First-principles data

HSE06 ΔSCF on r2SCAN+rVV10 geometries predicts that an O atom (in C11H20O2; bonded to H and C; donating an H bond to O) of reacted 2,2,6,6-tetramethyl-3,5-heptanedione (enol) (inserted into a surface Si-N bond) on amorphous Si3N4 slab terminated by NH2 (4.3 nm⁻²) and NH (4.3 nm⁻²) (adsorbed at a surface density of 0.43 × 10¹⁴ per cm²) (remark: not checked against measurements; one small patch, and a learned potential made the glass; the surface is metastable, as it has a lower form; other products may be lower) has a core-level O 1s binding-energy shift (relative to O bonded to H and C in gaseous Hthd) of -1.52 eV.
HSE06 ΔSCF predicts that an O atom (bonded to 1 H at 0.96 Å, 1 Zn at 2.07 Å and 2 Hf at 2.28 to 2.53 Å; bonded to the added H; 0.3 Å into the amorphous In3GaZn2O8 from the interface) at N on O's site with added H (charge +6; 1.2 Å into the amorphous In3GaZn2O8 from the interface) in a stack of amorphous HfO2 on an amorphous In3GaZn2O8 substrate (remark: atoms' shifts narrowly missed their lab check; one small model of the interface; includes a wider rearrangement of the stack; atoms move off their sites) has an O 1s CLS vs. the same atom with the defect absent of 2.52 eV.
HSE06 ΔSCF gives an O atom (bonded to 2 Hf at 2.06 to 2.59 Å and 2 Zr at 2.07 to 2.15 Å; 2.8 Å from the defect's centre; 2.9 Å into the orthorhombic Hf0.5Zr0.5O2 from the interface) at an O vacancy (charge +1; spin moment 1 μB; 4.5 Å into the orthorhombic Hf0.5Zr0.5O2 from the interface) in a stack of orthorhombic Hf0.5Zr0.5O2(100) on amorphous SiO2 (remark: atoms' shifts narrowly missed their lab check; one small model of the interface; the alloy is an ordered stand-in; the mean of any spin-split line) an O 1s CLS vs. the same atom with the defect absent of 0.23 eV.
r2SCAN ΔSCF on r2SCAN+rVV10 geometries gives an O atom (in C2H5O; bonded to C, and to Al of the surface; accepting an H bond from O) of reacted EtOH (split into C2H5O (on Al) and H (on O)) on clean a-Al2O3 slab (adsorbed at a surface density of 0.90 × 10¹⁴ per cm²) (remark: not checked against measurements; one small patch, and a learned potential made the glass; other products may be lower) a ΔEB(O 1s) relative to O bonded to H and C in gas-phase EtOH of -1.72 eV, an initial-state part of the O 1s shift (relative to O bonded to H and C in gaseous EtOH) of 0.08 eV and a final-state (screening) part of the O 1s shift (relative to O bonded to H and C in gaseous EtOH) of -1.80 eV.
PBEsol ΔSCF on r2SCAN+rVV10 geometries predicts that an O atom (in Cl2MoO2; bonded to Mo, and to 2 Ti of the surface) of reacted MoO2Cl2 (turned into Cl2FMoO2 (with F from the slab, on F and Ti)) on fluorinated anatase TiO2(101) surface holding 5.2 bridging and 5.2 terminal F per nm² (adsorbed at a surface density of 0.86 × 10¹⁴ per cm²) (remark: not checked against measurements; other products may be lower) has a chemical shift ΔEb of the oxygen 1s binding energy relative to oxygen bonded to molybdenum in MoO2Cl2 vapour of -1.03 eV.
HSE06 ΔSCF on r2SCAN+rVV10 geometries gives an O atom (in HO2; bonded to O, and to Ga of the surface) of reacted H2O2 (split into HO2 (on Ga) and H (on N)) on pristine GaN(10-10) (adsorbed at a surface density of 1.01 × 10¹⁴ per cm²) (remark: not checked against measurements; other products may be lower; less sure, as electrons probably drifted into a level that the hole pulls down) an O 1s core-level shift with respect to O bound to H and another O in gaseous H2O2 of -4.00 eV.
PBEsol ΔSCF on r2SCAN geometries predicts that the complex formed by an O vacancy and F substituting for O (V_O–F_O) in cubic Sc2O3 (Ia-3, #206) (charge -1, atom: O with 4 Sc at 2.03 to 2.12 Å, 4.6 Å from the defect) (remark: such values missed their lab check) has a change in oxygen 1s binding energy from its perfect-crystal value of -0.38 eV.
r2SCAN ΔSCF predicts that an O atom (neighbours Zn at 1.99 Å (which has 5 O), Zn at 2.01 Å (4 O), Zn at 2.07 Å (4 O), In at 2.09 Å (6 O); 2.42 Å from the defect) at interstitial H (charge -1; as H on metal; nearest metals Zn at 1.6 Å, In at 1.9 Å, Zn at 2.7 Å, Zn at 3.0 Å and Zn at 3.1 Å) in amorphous indium-zinc oxide (1:3 In:Zn) (remark: not checked against measurements; a learned potential made the glass; usually not the lowest form at this charge; without the cell's charged background, about 0.2 eV higher per unit of positive charge) has a ΔBE(O 1s) relative to the O mean in the defect-free film of -0.72 eV.
LAK ΔSCF on r2SCAN geometries predicts that an O atom (neighbours Ga at 1.88 Å (which has 4 O), In at 2.06 Å (5 O), In at 2.30 Å (6 O); 2.24 Å from the defect) at an O vacancy (charge +2; the missing O was bonded to 2 In and 1 Ga; nearest metals Ga at 2.0 Å, In at 2.2 Å, In at 2.5 Å, Ga at 3.3 Å and Zn at 3.6 Å) in amorphous indium gallium zinc oxide with an atomic ratio of In:Ga:Zn = 2:1:2 (remark: not checked against measurements; a learned potential made the glass; includes a lasting rearrangement of the glass; without the cell's charged background, about 0.2 eV higher per unit of positive charge) has a ΔBE(O 1s) relative to the O mean in the defect-free film of 0.28 eV.
HSE06 ΔSCF on r2SCAN+rVV10 geometries predicts that an O atom (in OH; bonded to H, and to 3 Zn of the surface) of reacted HCOOH (split into OH (on Zn) and CHO (on O and Zn)) on hydroxylated wurtzite ZnO(0001) (5.6 bridging OH/nm²) (adsorbed at a surface density of 0.92 × 10¹⁴ per cm²) (remark: not checked against measurements; the slab has an unscreened polarization field; other products may be lower) has an O 1s BE shift (ref. O bound to H and C in HCOOH gas) of -6.35 eV.
r2SCAN ΔSCF gives Hf on Zr's site next to Mg on Zr's site in monoclinic ZrO2 (P21/c) (charge 0, atom: O with 1 O at 1.49 Å, 1 Mg at 2.06 Å and 1 Zr at 2.22 Å, 2.1 Å from the defect) (remark: such values missed their lab check) an oxygen 1s core-electron binding energy minus its value at the same site in the defect-free lattice of 2.16 eV, an O 1s core-level shift with respect to the site-averaged pristine bulk value of 1.94 eV, an O 1s initial-state CLS vs. the equivalent site in defect-free bulk of 1.87 eV and a final-state contribution to the O 1s core-level shift relative to the same site in the perfect crystal of 0.29 eV.
r2SCAN ΔSCF on HSE06 geometries predicts that an O atom (bonded to 2 Si at 1.61 to 1.62 Å with an angle of 153°; 2.5 Å from the defect's centre; 4.9 Å into the amorphous SiO2 from the other interface) at an O vacancy (charge 0; 5.5 Å into the amorphous SiO2 from the interface) in a stack of SiO2/Si(110) interface (remark: atoms' shifts narrowly missed their lab check; one small model of the interface) has an O 1s CLS vs. the same atom with the defect absent of -0.13 eV.
r2SCAN ΔSCF gives a random atom in amorphous indium gallium zinc oxide with an atomic ratio of In:Ga:Zn = 2:3:1 (defects: none) (remark: not checked against measurements; a learned potential made the glass) a mean O 1s binding energy of 64 sites minus that of all O atoms in the defect-free film of -0.01 eV, an O 1s BE shift vs. the defect-free film's O mean (lowest of 64 sites) of -0.83 eV, an O 1s binding energy minus its mean over O atoms in the defect-free film, highest of 64 sites of 0.89 eV, a 1σ spread of the O 1s core-level binding-energy shift over 64 sites of 0.44 eV, an O 1s XPS binding energy shift from the oxygen average of the defect-free film, mean of the 7 sites coordinated to 2 Ga and 1 Zn of -0.06 eV and an O 1s XPS binding energy shift from the oxygen average of the defect-free film, mean of the 3 sites coordinated to 2 Ga and 2 Zn of 0.34 eV.
r2SCAN ΔSCF on HSE06 geometries gives an O atom (bonded to 3 Al at 1.77 to 1.95 Å; 2.9 Å from the defect's centre; 2.7 Å into the amorphous Al2O3 from the interface) at an O vacancy with added S (charge 0; 5.3 Å into the amorphous Al2O3 from the interface) in a stack of amorphous Al2O3 on an amorphous InGaZnO4 substrate (remark: atoms' shifts narrowly missed their lab check; one small model of the interface) an O 1s chemical shift from the average binding energy in the bulk-like region of the amorphous Al2O3 in the absence of the defect of -0.38 eV.
r2SCAN ΔSCF gives a hydroxyl's O at an O vacancy holding two H (charge +2) in amorphous indium gallium zinc oxide with an atomic ratio of In:Ga:Zn = 1:4:1 (remark: a learned potential made the glass; without the cell's charged background, about 0.2 eV higher per unit of positive charge; some sites aren't minima in HSE06; some sites include a lasting rearrangement of the glass) a mean O 1s binding energy of 9 sites minus that of all O atoms in the defect-free film of 1.41 eV, an O 1s BE shift vs. the defect-free film's O mean (lowest of 9 sites) of 0.89 eV and an O 1s binding energy minus its mean over O atoms in the defect-free film, highest of 9 sites of 1.83 eV.
r2SCAN ΔSCF predicts that an O atom (neighbours Ga at 1.88 Å (which has 4 O), In at 2.10 Å (6 O), In at 2.25 Å (5 O), Zn at 2.44 Å (5 O); 3.33 Å from the defect) at an O vacancy (charge +2; the missing O was bonded to 3 In and 1 Ga; nearest metals Ga at 2.0 Å, In at 2.3 Å, In at 2.4 Å, In at 2.9 Å and In at 3.5 Å) in amorphous In-Ga-Zn oxide (In:Ga:Zn = 10:1:1) (remark: not checked against measurements; a learned potential made the glass; includes a lasting rearrangement of the glass; without the cell's charged background, about 0.2 eV higher per unit of positive charge) has a ΔBE(O 1s) relative to the O mean in the defect-free film of 0.28 eV.
HSE06 ΔSCF on r2SCAN+rVV10 geometries predicts that an O atom (in C4H13N2OZr; bonded to H and Zr) of the adsorbed product of the step O-Zr(NMe2)3* + H2O → O-Zr(NMe2)2(OH)* + HNMe2 (earlier: Zr(NMe2)4 binds at O-H and loses NMe2 as HNMe2) on hydroxylated monoclinic HfO2(-111) surface (2.3 terminal OH/nm², 2.3 bridging OH/nm²) (adsorbed at a surface density of 0.76 × 10¹⁴ per cm²) (remark: not checked against measurements; the product may have lower forms) has a XPS chemical shift of O 1s vs. O bonded to 2 H in H2O(g) of -3.29 eV.
HSE06 ΔSCF gives an O atom (bonded to 2 Si at 1.66 to 1.67 Å with an angle of 130°; bonded to the added Si; 0.4 Å into the amorphous HfO2 from the SiO2/HfO2 interface nearest the channel's lower face) at Si on Hf's site (charge 0; 1.9 Å into the amorphous HfO2 from the SiO2/HfO2 interface nearest the channel's lower face) in a stack of HfO2/SiO2/Si(001) (remark: atoms' shifts narrowly missed their lab check; one small model of the interface; includes a wider rearrangement of the stack; includes this model's interface dipole) an EB(O 1s) − mean EB(O 1s, interior of defect-free a-SiO2 on the upper channel face) of 0.08 eV.
PBEsol ΔSCF on HSE06 geometries predicts that an O atom (bonded to 2 Si at 1.61 to 1.62 Å with an angle of 142°; 2.9 Å from the defect's centre; 2.4 Å into the amorphous SiO2 from the interface) at an O vacancy with added Cl (charge +1; 0.4 Å into the amorphous SiO2 from the interface) in a stack of amorphous InGaZnO4 capped with amorphous SiO2 (model no. 2) (remark: atoms' shifts narrowly missed their lab check; one small model of the interface; includes a wider rearrangement of the stack; includes this model's interface dipole) has an O 1s chemical shift from the average binding energy in the bulk-like region of the amorphous InGaZnO4 in the absence of the defect of 2.16 eV, an initial-state (IS) core-level shift ΔEIS of O 1s, with the mean binding energy inside the defect-free amorphous InGaZnO4 taken as zero of 0.48 eV and a ΔBE(O 1s), final-state component, w.r.t. avg. BE inside defect-free a-InGaZnO4 of 1.68 eV.
HSE06 ΔSCF predicts that an O atom (bonded to 3 Al at 1.71 to 1.95 Å; 2.1 Å from the defect's centre; 0.9 Å into the amorphous Al2O3 from the interface) at an O vacancy (charge +2; 1.9 Å into the amorphous Al2O3 from the interface) in a stack of amorphous Al2O3 film on a β-Ga2O3(-201) substrate (remark: atoms' shifts narrowly missed their lab check; one small model of the interface; the glass has partly ordered; includes this model's interface dipole) has an O 1s core-level shift (CLS) relative to the mean line inside the defect-free β-Ga2O3 of 0.83 eV.
HSE06 ΔSCF predicts that an added O atom (bonded to 1 H at 0.96 Å and 1 C at 1.40 Å with an angle of 110°; 0.5 Å into the amorphous SiO2 from the interface at the Si face (0001) of 4H-SiC) at a regular C-C bond with added O (charge 0; 0.5 Å into the 4H-SiC from the interface at the Si face (0001) of 4H-SiC) in a stack of SiO2/4H-SiC (polar faces, model 4) (remark: atoms' shifts narrowly missed their lab check; one small model of the interface; a bond of the stack has broken; the named bond stays whole, and another breaks) has an O 1s chemical shift from the average binding energy in the bulk-like region of the amorphous SiO2 in the absence of the defect of -0.37 eV.
LAK ΔSCF on r2SCAN geometries predicts that the O atom (of those within 4 Å) whose 1s level changes most at an O vacancy holding one H (charge +1) in amorphous indium-gallium oxide (3:1 In:Ga) (remark: not checked against measurements; a learned potential made the glass; without the cell's charged background, about 0.2 eV higher per unit of positive charge; some sites aren't minima in HSE06; some sites include a lasting rearrangement of the glass) has an O 1s core-level shift (CLS) averaged over the 7 sites with 4 In as bonded neighbours and referenced to the mean O binding energy in the defect-free film of 0.08 eV.
r2SCAN ΔSCF on HSE06 geometries gives an added O atom (bonded to 3 Ga at 1.88 to 1.89 Å; 1.1 Å into the GaN from the interface at the N face (000-1) of GaN) at an N dangling bond (backed by three Ga) with O in place of the N (charge 0; 1.1 Å into the GaN from the interface at the N face (000-1) of GaN) in a stack of GaN/SiO2 heterostructure formed on the polar surfaces of GaN (remark: atoms' shifts narrowly missed their lab check; one small model of the interface; includes this model's interface dipole) an O 1s chemical shift from the average binding energy in the bulk-like region of the amorphous SiO2 in the absence of the defect of -0.58 eV.
r2SCAN ΔSCF gives an O atom (of a hydroxyl; neighbours Ga at 1.96 Å (which has 5 O), Zn at 2.06 Å (3 O); H at 0.969 Å; 0.97 Å from the defect) at interstitial H (charge -1; as a hydroxyl; nearest metals Zn at 2.5 Å, Ga at 2.5 Å, Ga at 2.6 Å, Zn at 2.9 Å and Ga at 3.1 Å) in amorphous indium gallium zinc oxide with an atomic ratio of In:Ga:Zn = 1:2:1 (remark: a learned potential made the glass; it may ionize in a larger cell; metals trap two of the electrons, and in HSE06 such forms are almost never as stable as charge +1; includes a lasting rearrangement of the glass; without the cell's charged background, about 0.2 eV higher per unit of positive charge) a ΔBE(O 1s) relative to the O mean in the defect-free film of 0.33 eV.